Simulation summary

Q: What does ωB97M-V//ωB97X-D3(BJ) give for the gas-phase dissociation HfH3(SH)⁺ (rearranged) → HfH2(SH) + H⁺ (remark: not checked against measurements)?
A: The dissociation energy at 0 K is 7.91 eV.

Q: What does ωB97M-V//ωB97X-D3(BJ) give for the gas-phase dissociation AlH2(hmds)⁻ → AlH2⁻ + hmds (hmds: bis(trimethylsilyl)amido) (remark: not checked against measurements)?
A: The dissociation energy at 0 K is 3.95 eV.

Q: What does ωB97M-V//ωB97X-D3(BJ) give for the dissociation of AsBr3⁻ into AsBr2⁻ and Br in the gas phase (remark: not checked against measurements; a ground state's spin is unsure)?
A: The dissociation energy at 0 K is 2.54 eV.

Task: estimate the ωB97M-V//ωB97X-D3(BJ) result for SiH2Br⁻(g) → SiHBr(g) + H⁻(g) (remark: not checked against measurements).
Answer: dissociation energy at 0 K 3.68 eV

Task: estimate the ωB97M-V//ωB97X-D3(BJ) result for the breakup of the free negative ion Ni(PH3)⁻ into PH3 and a singly charged nickel anion (remark: not checked against measurements; unsure, as CCSD(T) disagrees; the double hybrid and the other functionals disagree).
Answer: dissociation energy at 0 K 0.08 eV

Q: What does ωB97M-V//ωB97X-D3(BJ) give for the gas-phase dissociation EtPO3H2⁺ → CH3CH2P(O)OH + OH⁺ (parent molecule: ethylphosphonic acid) (remark: not checked against measurements)?
A: The dissociation energy at 0 K is 8.08 eV.

Task: estimate the ωB97M-V//ωB97X-D3(BJ) result for the gas-phase dissociation SnMe3(OAc)⁻ (rearranged) → SnMe3⁻ + OAc (remark: not checked against measurements; the ion is at best metastable).
Answer: dissociation energy at 0 K 2.59 eV

Q: What does ωB97M-V//ωB97X-D3(BJ) give for cleavage of free CH3CF2CH3⁺ into CH3CF2CH2 and H with the charge retained on the H fragment (parent molecule: 2,2-difluoropropane) (remark: not checked against measurements)?
A: The dissociation energy at 0 K is 6.82 eV.